Within HSE06, an Au dopant on a Zr site in m-zirconia (charge 0, spin 1/2, about C1 symmetry, nucleus: Zr with 7 O at 2.06 to 2.25 Å, 4.77 Å from the atom with the most spin) (remark: this charge is never the stable one; the isotropic part lacks core polarization) is found to have an axial ⁹¹Zr hyperfine coupling b (A∥ = a + 2b) of -0.51 MHz.